Simulation summary

Q: What does r2SCAN+rVV10 give for a free-standing Hf0.5Zr0.5O2 slab (parent phase: polar orthorhombic Pca21, orientation: (100), cation layers: 4) (polar axis along c, alternating Hf and Zr planes, clean surfaces) (remark: the same calculation in HSE06 missed its lab check; it may have no barrier to the lower form; only metastable; the k-mesh can miss a band edge)?
A: The ionization energy (IE) from the bulk VBM at the face with positive polarization charge is 7.77 eV and the bulk-based ionization potential (IP) of the negative polar face is 7.83 eV.